Simulation summary

Within r2SCAN+rVV10, an unsupported 6-cation-layer HfO<sub>2</sub> (101) slab cleaved from the tetragonal P42/nmc phase (indexed on a 3.6 × 3.6 × 5.2 Å cell, with 2 H2O taken up on each face, doped with 2 Al for Hf and 1 O vacancy per 45 Å² cell, dopants in the outermost cation layer at the face with the lower vacuum level before doping) (remark: not checked against measurements; includes the doped film's leaving its phase) is found to have a mean effective coordination number of Al of 5.35, a mean bond length of Al of 1.888 Å, a mean Bader charge of Al of 2.51 e, a shortest distance from Al to Al of 3.57 Å, a shortest distance from Al to O vacancy of 2.55 Å and a mean change in the bond vectors far from the dopants of 0.22 Å.